Calculated properties

| Compound | Symmetry | Case | Functional | Remark | Specific surface energy [J m-2] | observed |
|---|---|---|---|---|---|---|
| tetragonal TiNbO4 | I-4m2 | (100) facet, 5.9 Å film | DFT (r2SCAN) | doubtful: it includes the strain energy of another functional's geometry | 0.92 | - |
| cubic NiSi2 | Fm-3m | (111) facet, 12.6 Å film | PET-OMat-S (machine-learned potential) | - | 1.11 | - |
| 3C-Ag | - | (111) facet, 7.2 Å film | DFT-PBEsol | doubtful: it includes the strain energy of another functional's geometry | 1.03 | Ag (Fm-3m): mean surface energy = 1.14 J/m² |
| AgCu6 | C2/m | (001) surface, 11.5 Å film | DFT (r2SCAN) | - | 1.89 | - |
| tetragonal InTe | I4/mcm | (101) facet, 11.1 Å film | PET-OMat-S (machine-learned potential) | - | 0.28 | - |
| InSb-I | - | (110) facet, 11.5 Å film | vdW-DF-C09 | - | 0.54 | - |
| monoclinic SnCuAg2 | P21/m | (010) facet, 9.3 Å film | PET-OMAD-S (machine-learned potential) | - | 0.85 | - |
| monoclinic AlAg | P2/m | (100) facet, 13.5 Å film | PBEsol+D3(BJ) | doubtful: it includes the strain energy of another functional's geometry | 1.61 | - |